Task: estimate the transition-state theory on r²SCAN+rVV10 result for bis(cyclopentadienyl)dimethylhafnium adsorbed on a full inhibitor layer of bis(dimethylamino)dimethylsilane (bound by SiMe2(NMe2)2 + H* → SiC4H12N* + C2H7N; 2.1 per nm²), less one molecule per cell, on a-SiO2 slab with 4.1 surface OH per nm² (surface cell area 1.45 nm², p = 10 Pa) (remark: not checked against measurements; one patch of a glass that a learned potential made; the reference layer relaxed to a lower form; the slab has a lower form; with estimated vibrations).
Answer: log10(equilibrium coverage) of the molecularly adsorbed species at 250 °C, as a fraction of sites and with reactions neglected -6.9

Task: estimate the transition-state theory on r²SCAN+rVV10 result for one Ti atom adsorbed on clean p(2×2)-reconstructed Si(100) with asymmetric dimers (remark: this method missed its lab check on barriers; assumes that the spin changes freely along the path).
Answer: per-path rate constant for hopping in the lowest-barrier direction at 25 °C 1.5e-10 s⁻¹, per-path rate constant for hopping in the lowest-barrier direction at 100 °C 5.8e-06 s⁻¹, per-path rate constant for hopping in the lowest-barrier direction at 250 °C 0.97 s⁻¹ and per-path rate constant for hopping in the lowest-barrier direction at 400 °C 780 s⁻¹

Task: estimate the optB88-vdW//rev-vdW-DF2 result for Mo(EtCp) adsorbed on Mo(110) (remark: the same calculation in rev-vdW-DF2 missed its lab check).
Answer: ΔEf (vs. Mo(s), CH4(g), H2(g)) 5.72 eV

Task: estimate the r²SCAN+rVV10//rev-vdW-DF2 result for the reaction SiFCH3(a) → SiCH3(a) + F(a) on RhSi(011) in the MnP structure with Si termination (axes b < a < c) (remark: the same calculation in rev-vdW-DF2 missed its lab check).
Answer: energy barrier for the surface reaction from the adsorbed initial state 0.43 eV

Task: estimate the scalar-relativistic r²SCAN result for the scandium–xenon neutral-atom pair in isolation (lowest-energy state found, classical scattering from the repulsive branch, Sc incident on Xe at rest, as a function of laboratory energy) (remark: not checked against measurements).
Answer: Sn at 134 eV 261 eV Å², Sn at 403 eV 460 eV Å², Sn at 1342 eV 760 eV Å² and Sn at 4027 eV 1150 eV Å²

Task: estimate the HSE06//r²SCAN+rVV10 result for the reaction HCl(g) → HCl(surface, split or whole) on initially clean amorphous InGaZnO4 after adsorption of 7.7 HCl/nm² (1.16 nm^2 surface supercell) (remark: not checked against measurements; a rebuilt layer, which a real surface needn't reach; one patch of a glass that a learned potential made).
Answer: average reaction energy from zero to this coverage -1.51 eV and ΔEr averaged over the coverage interval starting at 6.0 nm⁻² and ending at this coverage -1.06 eV

Q: What does transition-state theory on rev-vdW-DF2//r²SCAN+rVV10 give for the reaction [C4H10O3P]H* + Hf(NMe2)4 → [C4H10O3P]Hf(NMe2)3* + HNMe2 (Hf(NMe2)4 = tetrakis(dimethylamido)hafnium) at a full inhibitor layer of butylphosphonic acid (bound by BuPO3H2 + OH* → PC4H10O3* + H2O; 4.5 per nm²) on hydroxylated monoclinic ZrO2(-111), with 4.5 bridging OH per nm² (1.33 nm² cell, gas at 10 Pa) (remark: not checked against measurements; a product has no bond to the surface, and might desorb; an unconfirmed saddle; other bonds change too; the reference layer relaxed to a lower form; the separated products may be too high; with estimated vibrations)?
A: The base-10 logarithm of the per-site net rate in s⁻¹ at 150 °C, assuming no competing reactions is -5.7, the base-10 logarithm of the per-site net rate in s⁻¹ at 250 °C, assuming no competing reactions is -5.7 and the base-10 logarithm of the per-site net rate in s⁻¹ at 350 °C, assuming no competing reactions is -5.6.

Q: What does TASK on r²SCAN geometries give for ZnO (P63mc) with Al on 2.08% of the Zn sites (8.8×10²⁰ cm⁻³) (periodic array of neutral dopants, at the undoped r2SCAN lattice, no spin-orbit coupling) (remark: the same calculation in HSE06 missed its lab check)?
A: The Fermi level position with respect to the valence band edge (EF − Ev) is 3.016 eV, the blue shift of the absorption edge is 1.068 eV, the conduction-electron optical mass m_opt is 0.433 m0 and the intraband plasma frequency is 1.68 eV.